DFT results

Crystal  System  Method  Remark  Result
freestanding (112)-oriented tetragonal HfO2 (P42/nmc) thin film with a thickness of 16 cation layers  Miller indices referred to a 3.6 × 3.6 × 5.2 Å cell, clean surface, symmetry-constrained  r²SCAN+rVV10  the same calculation in HSE06 missed its lab check; keeps its phase only while its symmetry is held; the k-mesh can miss a band edge  ionization energy from the bulk VBM averaged over both surfaces 6.14 eV
vacuum-separated Hf0.5Zr0.5O2 (010) slab containing 6 cation planes and constructed from the non-centrosymmetric orthorhombic structure (space group Pca2_1)  polar axis: c, ordering: alternate Hf and Zr planes, adsorbate loading per face: 4 H2O per 27 Å²  r²SCAN+rVV10  not checked against measurements; some molecules are loosely bound and turn easily; sensitive to the arrangement of H; the k-mesh can miss a band edge  average ionization potential of the two surfaces 7.74 eV; mean of the top- and bottom-surface EAs 3.20 eV; computed band gap (counting any surface states) 4.54 eV
a free-standing (001) film of 6 cation layers cut from polar orthorhombic (Pca21) ZrO2  polar axis c, 1×2 cell, with 2 × (OH⁻ added on the positive face and H⁺ added on the negative face) per 53 Å² cell  HSE06 on r²SCAN+rVV10 geometries  this method missed its lab check; sensitive to the arrangement of H; the k-mesh can miss a band edge  ionization energy from the bulk VBM at the positive polar surface 7.49 eV; ionisation energy from the bulk band edge (polarisation's negative face) 6.48 eV